Calculated properties

Compound & Symmetry & System & expt. & Method & Remark & Result \\
\hline
Ca9Ag18Cd2Ga16 & I4mm & small pair separation & - & r2SCAN+SOC & doubtful: it includes the strain energy of another functional's geometry & E(pair) − E(isolated defects) -0.053 eV \\
(1 0 0) marcasite-type nickel diselenide surface & - & 12.1 Å thin film & - & DFT-r2SCAN & - & average DOS within approximately ±0.2 eV of the Fermi level 0.709 states/eV per atom \\
(1 0 1) Ag2In surface & I4_1/amd & 8.2 Å thin film & - & PET-OMat-S (machine-learned potential) & - & surface energy σ 0.68 J/m^2 \\
CuAl4 & I4/mmm & - & - & DFT-r2SCAN & - & atomic volume 14.8 Å³/atom \\
(1 1 0) Cs3BP2 surface & C2/c & 13.2 Å thin film & - & DFT-HSE06 & - & calculated minimum direct band gap 1.811 eV \\
CaLa2O4 & Fd-3m & point defect S_O, sublattice concentration 1/32 & - & WC & doubtful: it includes the strain energy of another functional's geometry & ΔE_sub 2.33 eV \\
(0 1 0) Na5InO4 surface & Pmmn & 3.8 Å thin film & - & DFT-HSE06 & - & ⟨d_NN⟩ 2.108 Å; distance between the top and bottom atomic planes of the slab 3.370 Å; shortest interatomic distance 2.048 Å \\
Mg2Pd5PtB & I4mm & - & - & TASK & - & average DOS within approximately ±0.4 eV of the Fermi level 0.379 states/eV per atom \\
Hf4ZrC5 & I4/m & (001) surface, 9.2 Å film & - & DFT-HSE06 & doubtful & work function 3.98 eV \\
Hf3In4 & P4/mbm & - & - & vdW-DF3-opt1 & doubtful: it includes the strain energy of another functional's geometry & formation energy -0.07 eV/atom \\
delta-GaSe & P63mc & - & GaSe (phase not stated): formation enthalpy -161.2 kJ/mol, or -0.8354 eV/atom & MACE-MPA-0+D3(BJ) (machine-learned potential) & - & formation energy -0.60 eV/atom \\
(1 1 0) Cd2OSe surface & Cmc2_1 & 3.6 Å thin film & - & DFT-r2SCAN & - & ⟨d_NN⟩ 2.207 Å; distance between the top and bottom atomic planes of the slab 3.143 Å; shortest interatomic distance 2.089 Å \\
CsKAs2F8 & C2 & - & - & DFT-PBEsol & doubtful & m_h* (harmonic average over directions) 7.428 m_e \\
Ni3AuSb8 & R-3 & neutral point defect Ni_Sb (next to 3 Ni and 1 Sb), 48-atom cell, chemical potentials of the pure elements & - & PET-OMat-S (machine-learned potential) & - & E_f 2.08 eV \\
V5Ru6Si & Cmmm & - & - & DFT (LDA) & - & average DOS within approximately ±0.4 eV of the Fermi level 1.078 states/eV per atom \\
V3MnRe2Co3Pt3 & P-1 & - & - & DFT-r2SCAN & doubtful & magnetization M 0.41 Bohr magnetons per atom \\
Hf5Sn3 & P6_3/mcm & neutral point defect Sn_i, 32-atom simulation cell, Hf-rich chemical potentials & - & PET-OMat-S (machine-learned potential) & - & E_f 0.85 eV \\
Sc3PdNi2 & P4/mmm & (101) surface, 12.0 Å film & - & DFT-r2SCAN & - & ⟨d_NN⟩ 2.658 Å; distance between the top and bottom atomic planes of the slab 10.84 Å; shortest interatomic distance 2.482 Å \\
SrGe2O5 & C2/c & point defect In_Ge (6-fold site), sublattice concentration 1/8 & - & DFT-r2SCAN & - & ΔE_sub 1.90 eV \\
ZrSn4S2Se8 & Cm & 2D form, 2-layer-thick film & - & rVV10 & - & EA 5.83 eV \\
(11-20) Rh2Co3Ni surface & P3m1 & 7.7 Å thin film & - & SevenNet-0 (machine-learned potential) & - & surface energy σ 2.07 J/m^2 \\
(0 1 0) TiMoAl2 surface & Imm2 & 12.6 Å thin film & - & DFT-HSE06 & - & average DOS within approximately ±0.2 eV of the Fermi level 0.487 states/eV per atom \\
AgCuTl2Cl6 & I4/mmm & point defect Ge_Tl, sublattice concentration 1/8 & - & DFT-PBEsol & doubtful: the cell's symmetry or starting geometry may have kept it from a lower structure & mean distance between the dopant and its 12 nearest neighbours 3.346 Å; relative change in mean atomic volume 2.410 % \\
PtPd9Ag2 & P4/mmm & point defect Cd_Ag, sublattice concentration 1/4 & - & DFT-r2SCAN & - & unit-cell edge length a 3.924 Å; unit-cell edge length c 11.97 Å; mean distance between the dopant and its 12 nearest neighbours 2.803 Å; relative change in mean atomic volume 0.430 % \\